Calculated properties

crystal; symmetry; functional; net spin moment [Bohr magnetons per atom]
orthorhombic Ba2LuHfHO5; Cmcm; DFT (r2SCAN); 0.00